With DFT-HSE06, we obtain for a complex of interstitial N and B incorporated on the Al sublattice in wurtzite AlN (space group #186) (charge +2, spin 1/2, about Cs symmetry, nucleus: Al with 4 N at 1.85 to 2.09 Å, 2.98 Å from the atom with the most spin, mean of 2 alike) (remark: the isotropic part lacks core polarization) an isotropic ²⁷Al hyperfine coupling a of 28.8 MHz and an axial ²⁷Al hyperfine coupling b (A∥ = a + 2b) of 4.28 MHz.
With DFT-HSE06, we obtain for vanadium incorporated on the Al sublattice in alpha-Al2O3 (charge -1, spin 3/2, about C3 symmetry, nucleus: Al with 6 O at 1.84 to 2.01 Å, 2.78 Å from the atom with the most spin, mean of 3 alike) (remark: the isotropic part lacks core polarization) an isotropic ²⁷Al hyperfine coupling a of 1.16 MHz and an axial ²⁷Al hyperfine coupling b (A∥ = a + 2b) of 0.84 MHz.
Calculations on a complex of N incorporated on the O sublattice and Al incorporated on the Hf sublattice in HfZrO4 (space group #7) (polar orthorhombic phase, Hf and Zr in alternate (001) planes, charge -1, spin 1/2, on the O site with 2 Hf and 1 Zr at a mean 2.11 Å, about C1 symmetry, nucleus: Al with 5 O at 1.91 to 2.06 Å and 1 N at 1.97 Å, part of the defect, 1.97 Å from the atom with the most spin) with PBEsol on HSE06 geometries (remark: this charge is never the stable one; the isotropic part lacks core polarization) yield an isotropic ²⁷Al hyperfine coupling a of -34.7 MHz and an axial ²⁷Al hyperfine coupling b (A∥ = a + 2b) of 0.91 MHz.